Simulation summary

- Cd2ZnTe3 (space group Pm): PET-OMAD-S (machine-learned potential) G_VRH 16.40 GPa, aggregate Young's modulus Y (VRH) 43.59 GPa, Γ-point frequency of the computational cell's topmost phonon branch 178.6 cm⁻¹, ν_VRH 0.329, polycrystalline longitudinal elastic wave velocity vl 3.326 km s⁻¹, polycrystalline transverse sound velocity 1.680 km s⁻¹
- GaInAs₂(010) slab (space group Cm, monoclinic), slab thickness = 8.4 Å: DFT (LDA) (remark: doubtful: it includes the strain energy of another functional's geometry) surface energy per unit area 0.66 J m⁻²
- Ge2Si (space group Pmn21), (100) surface, 8.0 Å film, hydrogen-capped: DFT (LDA) electron affinity χ 3.54 eV
- GaAu, thin (001)-oriented layer, approximately 9 Å thick, with In on the outermost Ga sites: DFT (PBEsol) (remark: doubtful) D(E) averaged from about 0.2 eV below to about 0.2 eV above EF 0.383 states/eV per atom